First-principles data

| formula | space group | case | functional | remark | result |
|---|---|---|---|---|---|
| CaAt2 | P-3m1 | +3% biaxial strain in the (0001) plane, other dimensions held | MS1 | - | hole mass (harmonic mean over directions) 0.729 m_e |
| Li2C2N2SeS | P1 | P1 order with 67% unlike pairs | r2SCAN | doubtful: the cell isn't fully relaxed | energy of formation -0.39 eV per atom |
| Sc₃PtAu₂ | P4/mmm, No. 123 | on the lattice of Sc3PtNi2 | MACE-MPA-0 (machine-learned potential) | - | elastic constant C44 80.34 GPa; Poisson's ratio (Hill average) 0.394; longitudinal speed of sound in a polycrystal 4.948 km/s; transverse speed of sound in a polycrystal 2.071 km/s; elastic Debye temperature 273.2 K |
| Y₃Lu₃Ta₂O₁₄ | C2, No. 5 | - | r2SCAN | - | mean electron mass 1.21 electron masses |
| A15 trimolybdenum silicide | Pm3̄n, No. 223 | -4.5% uniaxial strain along [001] | HSE06 | doubtful | density of states within about 0.2 eV of the Fermi level 0.355 states/eV per atom |
| SrPbSCl₂ | P2/m, No. 10 | on the lattice of SrCaSCl2 | HSE06 | - | mean electron mass 0.53 electron masses |
| In₃GaTeSe₃ | R3m, No. 160 | - | r2SCAN+D3(BJ) | - | volume 29.7 Å³ per atom |
| Ga7AlTe2Se6 | P3m1 | +2% uniaxial strain along [1-100], other dimensions held | GLLB-SC | - | hole mass (harmonic mean over directions) 0.361 m_e |